Computed values

AlCTi2 [Cmmm, no. 65]
functional: r2SCAN meta-GGA
reflectance at 589 nm: 53.48 %
refractive index at 589 nm: 2.985
extinction coefficient at 589 nm: 3.128
refractive index at 193 nm: 1.799
extinction coefficient at 193 nm: 2.247